Simulation summary

| Crystal | Symmetry | System | Theory | Result |
|---|---|---|---|---|
| MnSe | P6₃/mmc, #194 | spins parallel | HSE06 hybrid DFT | average DOS within approximately ±0.4 eV of the Fermi level 0.169 states/eV per atom; electron spin polarization in an energy window around E_F 40.38 %; largest on-site spin moment 4.398 Bohr magnetons |
| Fe₂PtCo₃Ir₂ | Pmmm, #47 | on the lattice of Fe2PtPd3Ir2 | DFT (PBEsol) | average DOS within approximately ±0.2 eV of the Fermi level 1.415 states/eV per atom; electron spin polarization in an energy window around E_F -18.88 %; largest on-site spin moment 2.888 Bohr magnetons; MAE (positive for easy axis) 0.817 meV atom⁻¹; magnetocrystalline anisotropy energy per unit volume (positive values favor an easy axis) 9.456 MJ/m³; m_L (most magnetic element) 0.092 Bohr magnetons |